Computed values

Q: What does HSE06+D3(BJ) give for Br_Te in Sb₂Se₂Te in R3m, rhombohedral (1 of 7 replaced)?
A: The substitution energy is 0.06 eV.

Task: estimate the r2SCAN+SOC result for Bi_Si (site 3 of 5) in 15R-SiC (1 of 20 replaced).
Answer: substitution energy 7.12 eV

Q: What does PET-OMat-S+D3(BJ) (machine-learned potential) give for Ni_Pd (10-fold site) in a sheet of Pd₅SnSe₂ (1 of 20 replaced)?
A: The substitution energy is 0.19 eV.

Q: What does PET-OMat-S (machine-learned potential) give for Cu_Cr (12-fold site) in A15 Cr (1 of 32 replaced)?
A: The substitution energy is 0.94 eV.

Q: What does MACE-MPA-0+D3(BJ) (machine-learned potential) give for Sb_Bi (site 3 of 3) in Bi₃InTe₆ in Cm, monoclinic (1 of 9 replaced) (remark: doubtful)?
A: The substitution energy is 0.27 eV.

Q: What does HSE06 give for S_O in FrYO₂ in P6₃/mmc, hexagonal (1 of 16 replaced) (remark: doubtful: it includes the strain energy of another functional's geometry)?
A: The substitution energy is 1.67 eV.

Task: estimate the HSE06 result for Hf_Y in YScB₄ in P6/mmm, hexagonal (1 of 9 replaced).
Answer: substitution energy -1.01 eV

Task: estimate the PET-OMat-S (machine-learned potential) result for Ta_Ni in L12 Ni₃Fe in Pm3̄m, cubic (1 of 24 replaced).
Answer: substitution energy 0.21 eV

Task: estimate the r2SCAN+rVV10 result for Ag_Ru in YRu₂Ga₂C in P4/mmm, tetragonal (1 of 8 replaced).
Answer: substitution energy 2.74 eV

Q: What does HSE06 give for Au_Pt in L12 Pt₃In in Pm3̄m, cubic (1 of 24 replaced) (remark: doubtful: it includes the strain energy of another functional's geometry)?
A: The substitution energy is 0.37 eV.

Q: What does r2SCAN give for Al substituting for Cd (site 3 of 3) in Cd3Ga2HfO8 in P1 (1 in 6) (remark: doubtful: two programs disagree under PBEsol)?
A: The substitution energy is -4.22 eV.

Q: What does HSE06 give for Pt substituting for Ni in Co3Ni in P63/mmc (1 in 6) (remark: doubtful: it includes the strain energy of another functional's geometry)?
A: The substitution energy is -0.77 eV.

Q: What does HSE06 give for Hf substituting for Ta in ZnTa2O6 in P42/mnm (1 in 8) (remark: doubtful: it includes the strain energy of another functional's geometry)?
A: The substitution energy is 1.37 eV.

Task: estimate the optPBE-vdW result for Ga substituting for In (site 1 of 2) in In3Te4 in R-3m (1 in 12).
Answer: substitution energy 0.23 eV

Task: estimate the PBEsol result for Pt_Ni in Ru₃NiAl₄ in I4/mmm, tetragonal (1 of 4 replaced).
Answer: substitution energy -0.99 eV

Q: What does r2SCAN+rVV10 give for Zr_Sr in SrCuCrAs₂ in I4̄m2, tetragonal (1 of 5 replaced) (remark: doubtful: it includes the strain energy of another functional's geometry)?
A: The substitution energy is 2.35 eV.

Q: What does PBEsol give for Hf substituting for Sc in ScAgGa in P63/mmc (1 in 12)?
A: The substitution energy is 0.56 eV.

Q: What does MACE-MPA-0 (machine-learned potential) give for Ge_Se (next to 2 Ti and 1 Zr) in ZrTiSe₄ in P2/m, monoclinic (1 of 16 replaced) (remark: doubtful: it includes the strain energy of another functional's geometry)?
A: The substitution energy is 2.40 eV.

Task: estimate the vdW-DF-C09 result for Li_Mn in TiVWMn in F4̄3m, cubic (1 of 8 replaced) (remark: doubtful: it includes the strain energy of another functional's geometry).
Answer: substitution energy 2.43 eV

Q: What does r2SCAN give for Ca_La (8-fold site) in SrMg₄La₅ in P4/mmm, tetragonal (1 of 20 replaced)?
A: The substitution energy is 0.08 eV.

Q: What does HSE06 give for Ga_Zn (4-fold site) in CrZnSF₅ in P1, triclinic (1 of 4 replaced)?
A: The substitution energy is -0.81 eV.

Q: What does mBEEF give for Au substituting for Cu in CaNi3CuB in P6/mmm (1 in 6) (remark: doubtful: it includes the strain energy of another functional's geometry)?
A: The substitution energy is -0.74 eV.

Task: estimate the WC result for S substituting for O (site 5 of 8) in BaHf2O5 in C2/m (1 in 30) (remark: doubtful: it includes the strain energy of another functional's geometry).
Answer: substitution energy 3.14 eV

Q: What does PBEsol give for Ti substituting for Zr in Zr2IrCo in P4/mmm (1 in 16) (remark: not the ground state)?
A: The substitution energy is 0.08 eV.